First-principles data

According to DFT (LDA), TlInB2O6 in R-3 (remark: doubtful: it includes the strain energy of another functional's geometry) has an E$_{form}$ of -2.03 eV/atom. At the DFT-r2SCAN level, the (110) surface of CaMgLa2 in P4/mmm (11.3 Å film) shows an electronic density of states near the Fermi level (within about 0.2 eV) of 1.126 states/eV per atom. At the DFT-HSE06 level, HfCrSi in Pnma (remark: doubtful: it includes the strain energy of another functional's geometry) shows an E$_{form}$ of -0.32 eV/atom. According to r2SCAN+rVV10, the (11$\bar{2}$0) surface of K1 P3 Zn4 in #166 (4.0 Å thin film) has an E$_{vac}$ − E$_{VBM}$ of 4.41 eV. According to DFT-PBEsol, Nb5 Ru3 in #123 has a lowest zone-center optical phonon frequency (negative if imaginary) of 65.16 cm^-1. According to DFT-r2SCAN, Ta substituting for Ti in Ca4TiN4 in P-1 (1 in 4) has a lattice parameter a of 5.994 angstrom, a lattice parameter b of 6.019 angstrom, a c-axis length of 9.018 angstrom, a doped-site bond distance d$_{avg}$, averaged over the 4 nearest neighbours of 1.962 angstrom and a volumetric strain based on volume per atom of 1.440 %. At the optB88-vdW level, a neutral Bi-on-Te antisite in Bi2 S4 Sr3 Te2 in #166 (33-atom cell, chemical potentials of the pure elements) (remark: doubtful: it includes the strain energy of another functional's geometry) shows a ΔE$_f$ of 1.28 eV. At the DFT-PBEsol level, ReSi5N8 in P1 (middle pair) (remark: doubtful: the reference from which the result counts may be unsound) shows a pair association energy (negative favors association) of -1.136 eV. According to DFT-PBEsol, V4W3Cr in P4/mmm has a mean atomic volume of 13.6 Å^3/atom. According to SevenNet-l3i5 (machine-learned potential), B1 P1 Si2 in #122 has an E$_{form}$ of -0.09 eV/atom. At the DFT-r2SCAN level, the (10-10) surface of HfN in P63/mmc (10.8 Å film) shows a surface energy σ of 2.25 J/m². According to DFT-r2SCAN, an Al-on-Zn substitution in Mg2 Sc1 Zn1 in #99 (1 of 8 replaced) has a lattice parameter a of 3.164 angstrom, a c-axis length of 8.179 angstrom, a doped-site bond distance d$_{avg}$, averaged over the 12 nearest neighbours of 2.967 angstrom and a volumetric strain based on volume per atom of 0.413 %. At the DFT-r2SCAN level, the (010) surface of Ag2 As1 S4 Tl1 in #23 (10.2 Å thin film) shows an E$_{vac}$ − E$_{VBM}$ of 5.41 eV. According to DFT-r2SCAN, a neutral Sb vacancy in B4 Ga1 P4 Sb1 in #82 (cell size N$_{atoms}$ = 40) has an average outward breathing displacement of the defect's nearest neighbours of 0.202 angstrom and a greatest distance moved by any host atom of 0.203 angstrom. According to DFT-PBEsol, Cu4 Mn1 Sc5 in #123 has a net magnetization of 0.13 Bohr magnetons per atom. According to DFT-PBEsol, the (100) surface of Ag2 Al2 La1 in #139 (9.0 Å thin film) has an E$_{vac}$ − E$_F$ of 3.79 eV. At the DFT (LDA) level, Co2 Nb1 Ta1 in #11 shows an electronic density of states near the Fermi level (within about 0.2 eV) of 0.659 states/eV per atom. According to N12, Ag5In3 in P3m1 has an electronic density of states near the Fermi level (within about 0.4 eV) of 0.332 states/eV per atom. According to DFT-HSE06, a neutral Al vacancy (next to 6 Al, 2 Co, 4 Ni and 2 Ru) in Al6 Co1 Ni2 Ru3 in #38 (24-atom cell, chemical potentials of the pure elements) (remark: doubtful: it includes the strain energy of another functional's geometry) has a ΔE$_f$ of 4.38 eV. According to DFT-PBEsol, the (100) surface of Ni1 Ru1 W2 in #139 (3.8 Å thin film) has a surface energy σ of 3.23 J/m². According to DFT (LDA), Zn3TeSe2 in I212121 has a mean atomic volume of 21.1 Å^3/atom. At the rVV10 level, a sheet of PdSnSe4 in C2/m (2 layers) shows a cleaving energy of 0.52 J/m². According to PET-OMat-S (machine-learned potential), Cd1 In2 P4 Sn1 in #121 has a compression modulus of 57 GPa. According to DFT-PBEsol, the (110) surface of Au1 Ni1 Pd2 in #123 (3.9 Å thin film) has a net magnetization of 0.38 Bohr magnetons per atom.